When the monoclinic InLa<sub>4</sub>Rh (001) surface (space group C2/c, #15) (t<sub>film</sub> = 11.2 Å) is calculated with PBEsol, the density of states within about 0.2 eV of the Fermi level is 1.180 states/eV per atom. We ran r2SCAN on the cubic IrTiZn<sub>2</sub> (110) surface (space group F-43m, #216) (t<sub>film</sub> = 8.6 Å) (remark: doubtful: the cells may differ in a second way, such as a distortion that only some of them made, so their differences needn't come from the stated change) and found that its density of states within about 0.2 eV of the Fermi level is 0.561 states/eV per atom.